Calculated properties

[HSE06 hybrid DFT] Mn₄FePtPd₄ [P4mm, tetragonal] (remark: not the ground state): electronic density of states near the Fermi level (within about 0.2 eV) = 0.289 states/eV per atom, spin polarization near the Fermi level = -19.14 %, maximum spin magnetic moment on a single atom = 4.481 μ_B